With DFT (r2SCAN), we obtain for Co1 Pd1 Ti6 (Pm-3, No. 200) a heat of formation of -0.2 eV atom⁻¹.